At the HSE06 level, Al₂B₄As₃PSb₂ (space group Cm) shows a transverse speed of sound in a polycrystal of 4.062 km/s and an elastic Debye temperature of 511.9 K.
According to r²SCAN+SOC, Li substituting for Cu in CuAuSn (space group I4/mmm) (1 in 10) has a density of states within about 0.4 eV of the Fermi level of 0.290 states/eV per atom.
At the r²SCAN+D3(BJ) level, As substituting for Se (site 3 of 3) in Ta2Se3Te (space group P-6m2) (1 in 18) shows a substitution energy of 1.70 eV.
At the HSE06 level, ordered Ga₀.₂₅Al₀.₇₅P₀.₅Sb₀.₅(0 1 0) (space group Cm) (4.1 Å slab) shows an electron affinity of 3.53 eV.
At the r²SCAN+D3(BJ) level, Bi3InSb2Te9 (space group Cm) shows a hole mass (harmonic mean over directions) of 0.293 m_e.
According to PBEsol, an Au dopant on a Pt site (AuPt) in Fe₃Pt (space group Pm3̄n) (on 1 of 8 sublattice sites) has a lattice constant a of 4.662 Å, a mean distance from the doped site to its 12 nearest neighbours of 2.635 Å and a change in volume per atom of 0.355 %.
At the PBEsol level, a (001) film of CeTeCl (about 8 Å thick) shows a work function of 4.75 eV.
According to PBEsol, ZrMo₂B₄ (space group Immm) has a lowest optical phonon at the zone centre (negative if imaginary) of 188.7 cm⁻¹.
According to rVV10, a neutral Sn vacancy in Hf6MnSn2 (space group P-62m) (27-atom cell) has a density of states within about 0.4 eV of the Fermi level of 0.995 states/eV per atom.
At the r²SCAN+rVV10 level, Sr₃Au₂In₇ (space group C2/m) shows a formation energy of -0.51 eV per atom.
According to r2SCAN, CsCdInP₂(1 0 0) (space group C2/m) (13.7 Å slab) has a surface energy of 0.28 J/m².
According to r2SCAN, an In dopant on a Pb site (InPb) (site 1 of 2) in Pb₃SnO₆ (space group R3̄) (8.33% In substitution) has a lattice constant a of 5.912 Å, a lattice constant c of 14.15 Å, a mean distance from the doped site to its 6 nearest neighbours of 2.184 Å and a change in volume per atom of -0.920 %.